Computed values

ZrTiAl [P63/mmc] by r²SCAN → volume 18.5 Å³/atom
NiAs-type rhodium monotelluride by r2SCAN+rVV10 (remark: with most of the surface rearranged) → share of the equilibrium shape on {0001} 0.0 %
Ni3SiB (20-1) surface [C2/m], non-spin-polarized by r²SCAN → work function 4.80 eV
Y17Bi6SbO36 [P1] by r2SCANh (remark: with spin-orbit coupling) → energy above competing phases 138 meV/atom
Sr2ScMoO6 [P21/c] by HSE → computed least direct gap 1.29 eV
InTi4Se8 [R-3m] by r2SCAN+rVV10 → computed band gap 0.00 eV
Zr8MnCu [P-3m1] by r²SCAN → bulk modulus 87 GPa
Lu5In4 [P63/mcm] by r2SCAN+rVV10 → computed band gap 0.00 eV
NaGe2N3 (110) surface [Cmc21], atoms: as cut by HSE06, as a correction to r2SCAN+rVV10 → ionisation energy by HSE06 5.89 eV, electron affinity by HSE06 1.61 eV
CdBe2Te3 [Cmc21] by r2SCAN+rVV10 → formation energy -0.46 eV/atom
Hf3Te2 [I4/mmm] by r2SCAN+rVV10 → barrier to sliding 7.36 meV/Å², barrier to sliding, at the harder gap if there are two 7.36 meV/Å²
La10Si8O3 [P6/mmm] by r²SCAN → elongation of the equilibrium shape 1.21, flatness of the equilibrium shape 1, share of the equilibrium shape on its main form of face 48 %, mean surface energy of the equilibrium shape 0.98 J/m², formation energy of a 5 nm particle -1.306 eV per atom, sphericity of the equilibrium shape 0.95